Q³ α-cristobalite SiO2(101) surface (4.9 SiOH nm⁻²), band of the Si-O stretch of OH bonded to Si (mixed with the bend of OH bonded to Si; motion of the slab's own bonds; the lower in wavenumber of 2 such; 2 modes per cell) at the reacting site after the step O-HfBr3* + H2O → O-HfBr2(OH)* + HBr (earlier: HfBr4 binds at O-H and loses Br as HBr), computational cell 1.6 nm² in area
functional: r2SCAN+rVV10
remark: not checked against measurements; the product may have lower forms
out-of-plane IR intensity per cell: 200 km/mol